| Compound | System | Method | Remark | Shortest bond from adsorbate Cl to surface La [Å] | Shortest bond from adsorbate Al to surface F [Å] | Largest change in Al-Cl bond length on adsorption [Å] |
|---|---|---|---|---|---|---|
| AlCl3 adsorbed on fluorinated hexagonal La2O3(0001), with 15.0 F per nm² | molecularly adsorbed at 0.83 per nm² | r2SCAN+rVV10 | one of several forms of this termination; the surface is metastable, as it has a lower form; a bond of the surface opens | 3.09 | 1.84 | 0.321 |